{"compound": "P-3m1 NiTe2(0001) on P63/m AcCl3(10-10)", "method": "r²SCAN+rVV10 with HSE06 band edges", "remark": "this method failed a lab check: a barrier's change between two metals on one substrate", "n-type Schottky barrier [eV]": 2.48, "p-type Schottky barrier [eV]": 3.80}
{"compound": "Mo(110) on a fluorite-structured ThO₂(111) substrate", "method": "r²SCAN+rVV10 with HSE06 band edges", "n-type Schottky barrier [eV]": 1.95}
{"compound": "hexagonal SrPd₅(10-10) on tetragonal BaTiO₃(100), fit 2", "method": "r²SCAN+rVV10 with HSE06 band edges", "remark": "this method failed a lab check: a barrier's change between two metals on one substrate", "n-type Schottky barrier [eV]": 0.0651, "p-type Schottky barrier [eV]": 3.22}
{"compound": "fcc Cu(111) on tetragonal TeO₂(100)", "method": "r²SCAN+rVV10 with HSE06 band edges", "remark": "this method failed a lab check: a barrier's change between two metals on one substrate", "n-type Schottky barrier [eV]": 1.53, "p-type Schottky barrier [eV]": 2.60}
{"compound": "fcc Au(111) on rhombohedral Ba₃Nb₂O₈(0001)", "method": "r²SCAN+rVV10 with HSE06 band edges", "remark": "this method failed a lab check: a barrier's change between two metals on one substrate", "n-type Schottky barrier [eV]": 4.16, "p-type Schottky barrier [eV]": 2.03}
{"compound": "CoSi₂(110)/monolayer antimonene contact", "method": "r²SCAN+rVV10 with HSE06 band edges", "remark": "the sheet didn't stay whole; this method failed a lab check: a barrier's change between two contacts, against spectra", "n-type Schottky barrier [eV]": 0.910, "p-type Schottky barrier [eV]": 0.560}
{"compound": "hexagonal Ru₇B₃(10-10) on monoclinic ScTaO₄(010)", "method": "r²SCAN+rVV10 with HSE06 band edges", "remark": "this method failed a lab check: a barrier's change between two metals on one substrate", "n-type Schottky barrier [eV]": 1.77, "p-type Schottky barrier [eV]": 4.02}
{"compound": "hexagonal Co(10-10) on trigonal La₂O₂S(01-11)", "method": "r²SCAN+rVV10 with HSE06 band edges", "remark": "this method failed a lab check: a barrier's change between two metals on one substrate", "n-type Schottky barrier [eV]": 1.30, "p-type Schottky barrier [eV]": 2.78}
{"compound": "rhombohedral Ni₃S₂(10-11) on cubic C(100)", "method": "r²SCAN+rVV10 with HSE06 band edges", "remark": "this method failed a lab check: a barrier's change between two metals on one substrate", "n-type Schottky barrier [eV]": 4.21, "p-type Schottky barrier [eV]": 1.09}
{"compound": "Ni(111) on a lithium niobate-structured LiNbO₃(11−20) substrate", "method": "r²SCAN+rVV10 with HSE06 band edges", "n-type Schottky barrier [eV]": 1.04}
{"compound": "Ir(001) on a cuprite-structured Cu₂O(111) substrate", "method": "r²SCAN+rVV10 with HSE06 band edges", "n-type Schottky barrier [eV]": 1.19}
{"compound": "P6/mmm ThIr5(10-10) on Cmc21 SrBi2Ta2O9(110)", "method": "r²SCAN+rVV10 with HSE06 band edges", "remark": "this method failed a lab check: a barrier's change between two metals on one substrate", "n-type Schottky barrier [eV]": 0.277, "p-type Schottky barrier [eV]": 3.46}
{"compound": "cubic RuAl(110) on cubic Rb₂O(110), fit 4", "method": "r²SCAN+rVV10 with HSE06 band edges", "remark": "this method failed a lab check: a barrier's change between two metals on one substrate", "n-type Schottky barrier [eV]": 0.401, "p-type Schottky barrier [eV]": 2.35}
{"compound": "Fm-3m Al(100) on Fm-3m Rb2S(111), fit 2", "method": "r²SCAN+rVV10 with HSE06 band edges", "remark": "this method failed a lab check: a barrier's change between two metals on one substrate", "n-type Schottky barrier [eV]": 2.45, "p-type Schottky barrier [eV]": 0.506}
{"compound": "fcc Pb(110) on cubic Ag₃PO₄(110)", "method": "r²SCAN+rVV10 with HSE06 band edges", "remark": "this method failed a lab check: a barrier's change between two metals on one substrate", "n-type Schottky barrier [eV]": 0.239, "p-type Schottky barrier [eV]": 1.53}
{"compound": "cubic LaB₆(111) on β-TeO₃(10-11)", "method": "r²SCAN+rVV10 with HSE06 band edges", "remark": "this method failed a lab check: a barrier's change between two metals on one substrate", "n-type Schottky barrier [eV]": -0.323, "p-type Schottky barrier [eV]": 3.47}
{"compound": "η′-Cu₆Sn₅(001) on SiO₂(101) [P4₃2₁2]", "method": "r²SCAN+rVV10 with HSE06 band edges", "remark": "this method failed a lab check: a barrier's change between two metals on one substrate", "n-type Schottky barrier [eV]": 3.45, "p-type Schottky barrier [eV]": 4.14}
{"compound": "fcc Rh(111) on monoclinic TiS₃(001)", "method": "r²SCAN+rVV10 with HSE06 band edges", "remark": "this method failed a lab check: a barrier's change between two metals on one substrate", "n-type Schottky barrier [eV]": 0.259, "p-type Schottky barrier [eV]": 0.827}
{"compound": "cubic ScSe(100) on orthorhombic BaSiN₂(010)", "method": "r²SCAN+rVV10 with HSE06 band edges", "remark": "this method failed a lab check: a barrier's change between two metals on one substrate", "n-type Schottky barrier [eV]": 3.66, "p-type Schottky barrier [eV]": 0.481}
{"compound": "cubic Ti₂C(111) on grossite CaAl₄O₇(100)", "method": "r²SCAN+rVV10 with HSE06 band edges", "remark": "this method failed a lab check: a barrier's change between two metals on one substrate", "n-type Schottky barrier [eV]": 1.12, "p-type Schottky barrier [eV]": 4.76}
{"compound": "cubic SrMg(100) on orthorhombic YF₃(010)", "method": "r²SCAN+rVV10 with HSE06 band edges", "remark": "this method failed a lab check: a barrier's change between two metals on one substrate", "n-type Schottky barrier [eV]": 1.90, "p-type Schottky barrier [eV]": 8.42}
{"compound": "fcc Pt(111) on β-In₂S₃(001), fit 2", "method": "r²SCAN+rVV10 with HSE06 band edges", "remark": "this method failed a lab check: a barrier's change between two metals on one substrate", "n-type Schottky barrier [eV]": 0.0785, "p-type Schottky barrier [eV]": 1.85}
{"compound": "fcc Rh(111) on rhombohedral MoS₂(0001)", "method": "r²SCAN+rVV10 with HSE06 band edges", "remark": "this method failed a lab check: a barrier's change between two metals on one substrate", "n-type Schottky barrier [eV]": 0.644, "p-type Schottky barrier [eV]": 0.767}
{"compound": "trigonal NiTe₂(0001) on trigonal HfS₂(0001)", "method": "r²SCAN+rVV10 with HSE06 band edges", "remark": "this method failed a lab check: a barrier's change between two metals on one substrate", "n-type Schottky barrier [eV]": 0.258, "p-type Schottky barrier [eV]": 1.59}